the gas-phase reaction TiBr → Ti + Br
functional: r2SCAN-D4//PBE0-D3(BJ)
remark: a ground state's spin is unsure
bond-breaking enthalpy at 298 K: 430.2 kJ mol⁻¹

gas-phase reaction TaO(NEt2)3 → TaO(NEt2)2 + NEt2
functional: r2SCAN-D4//PBE0-D3(BJ)
remark: not checked against measurements
bond-breaking enthalpy at 298 K: 355.6 kJ mol⁻¹

gas-phase reaction WOCl4(py) → WOCl4 + pyridine, py: pyridine
functional: CCSD(T)//PBE0-D3(BJ)
bond-breaking enthalpy at 298 K: 104.2 kJ mol⁻¹

gas-phase reaction PH2(NHMe) → PH2 + NHMe
functional: PBE0-D3(BJ)
remark: not checked against measurements
bond-breaking enthalpy at 298 K: 291.3 kJ mol⁻¹
entropy of reaction, ΔS_rxn (T = 298 K, P = 1 bar): 164 J/(mol K)

the gas-phase reaction SiH3(dmae) → SiH3 + dmae, dmae: 2-dimethylaminoethoxo
functional: PBE0-D3(BJ)
remark: not checked against measurements
bond-breaking enthalpy at 298 K: 427.8 kJ mol⁻¹
entropy of reaction, ΔS_rxn (T = 298 K, P = 1 bar): 182 J/(mol K)

the gas-phase reaction Zr(NHtBu)4 → Zr(NHtBu)3 + NHtBu
functional: ωB97M-V//PBE0-D3(BJ)
remark: not checked against measurements
bond-breaking enthalpy at 298 K: 394.4 kJ mol⁻¹
Gibbs free energy change of the reaction at 298 K and 1 bar: 335 kJ mol⁻¹
Gibbs free energy change of the reaction at 500 K and 1 bar: 292 kJ mol⁻¹
Gibbs free energy change of the reaction at 700 K and 1 bar: 249 kJ mol⁻¹

gas-phase reaction HfF4(thf) → HfF4 + THF, thf: tetrahydrofuran
functional: ωB97M-V//PBE0-D3(BJ)
remark: not checked against measurements
bond-breaking enthalpy at 298 K: 99.9 kJ mol⁻¹
Gibbs free energy change of the reaction at 298 K and 1 bar: 58 kJ mol⁻¹
Gibbs free energy change of the reaction at 500 K and 1 bar: 27 kJ mol⁻¹
Gibbs free energy change of the reaction at 700 K and 1 bar: -3 kJ mol⁻¹

gas-phase reaction MoCl5(thf) → MoCl5 + THF, thf: tetrahydrofuran
functional: ωB97M(2)//PBE0-D3(BJ)
remark: this method missed its lab check
bond-breaking enthalpy at 298 K: 88.8 kJ mol⁻¹

gas-phase reaction Ta(NEt)(NH2)3 → Ta(NEt)(NH2)2 + NH2
functional: ωB97M-V//PBE0-D3(BJ)
remark: not checked against measurements
bond-breaking enthalpy at 298 K: 426.0 kJ mol⁻¹
Gibbs free energy change of the reaction at 298 K and 1 bar: 379 kJ mol⁻¹
Gibbs free energy change of the reaction at 500 K and 1 bar: 347 kJ mol⁻¹
Gibbs free energy change of the reaction at 700 K and 1 bar: 317 kJ mol⁻¹

gas-phase reaction NbCl4(NCO) → NbCl4 + NCO
functional: PBE0-D3(BJ)
remark: not checked against measurements
bond-breaking enthalpy at 298 K: 306.6 kJ mol⁻¹
entropy of reaction, ΔS_rxn (T = 298 K, P = 1 bar): 177 J/(mol K)

gas-phase reaction SiCl2(NH2Me) → SiCl2 + MeNH2
functional: PBE0-D3(BJ)
remark: not checked against measurements
bond-breaking enthalpy at 298 K: 115.4 kJ mol⁻¹
entropy of reaction, ΔS_rxn (T = 298 K, P = 1 bar): 156 J/(mol K)

gas-phase reaction InF3(NMe3) → InF3 + NMe3
functional: CCSD(T)//PBE0-D3(BJ)
bond-breaking enthalpy at 298 K: 170.6 kJ mol⁻¹

gas-phase reaction SnF4(AsH3) → SnF4 + AsH3
functional: ωB97M-V//PBE0-D3(BJ)
remark: not checked against measurements
bond-breaking enthalpy at 298 K: 39.7 kJ mol⁻¹
Gibbs free energy change of the reaction at 298 K and 1 bar: 1 kJ mol⁻¹
Gibbs free energy change of the reaction at 500 K and 1 bar: -27 kJ mol⁻¹
Gibbs free energy change of the reaction at 700 K and 1 bar: -54 kJ mol⁻¹

the gas-phase reaction Zr(OMe)4(py) → Zr(OMe)4 + pyridine, py: pyridine
functional: ωB97M(2)//PBE0-D3(BJ)
remark: not checked against measurements
bond-breaking enthalpy at 298 K: 62.6 kJ mol⁻¹

gas-phase reaction Ru(hfac)2 → Ru(hfac) + hfac, hfac: hexafluoroacetylacetonato
functional: ωB97M-V//PBE0-D3(BJ)
remark: not checked against measurements; a ground state's spin is unsure
bond-breaking enthalpy at 298 K: 441.3 kJ mol⁻¹
Gibbs free energy change of the reaction at 298 K and 1 bar: 373 kJ mol⁻¹
Gibbs free energy change of the reaction at 500 K and 1 bar: 324 kJ mol⁻¹
Gibbs free energy change of the reaction at 700 K and 1 bar: 275 kJ mol⁻¹

the gas-phase reaction Si(nBu)(OMe)3 → Si(OMe)3 + nBu
functional: PBE0-D3(BJ)
bond-breaking enthalpy at 298 K: 374.6 kJ mol⁻¹
entropy of reaction, ΔS_rxn (T = 298 K, P = 1 bar): 203 J/(mol K)